Calculations on Cd2ZnSe3 in P3m1 with LDA yield an energy of formation of -0.48 eV per atom. With PBE, we obtain for LuTaO4 in P2/c (+3% (001) biaxial strain) (remark: doubtful) an energy relative to the unstrained cell of 16.68 meV/atom. Calculations on rock salt ScN (-1% (001) biaxial strain) with PET-OMat-S (machine-learned potential) yield an energy relative to the unstrained cell of 3.174 meV/atom and a mean in-plane stress, positive in tension of -4.503 GPa. With LDA, we obtain for GaAl in Cmmm (remark: doubtful: it includes the strain energy of another functional's geometry) an energy of formation of 0.03 eV per atom.